Simulation summary

Formula; Symmetry; Case; Theory; Remark; Result
ordered Sn0.4Si0.6C; R3m, No. 160; +1% biaxial strain parallel to (10-10); MACE-MPA-0 (machine-learned potential); -; atomic volume 13 Å³ per atom
Pb2TiSnO6; I4mm, No. 107; -; DFT-LDA; -; harmonic mean of the directional hole effective masses 0.589 mₑ
kotulskite (palladium monotelluride); P6_3/mmc, No. 194; -; GGA-PBE; without LO-TO splitting; highest Γ-point phonon frequency 167 1/cm
Zr2Nb3N5; P-6m2, No. 187; in the unit cell of Ti2Nb3N5; DFT-LDA; -; calculated band gap 0.0 eV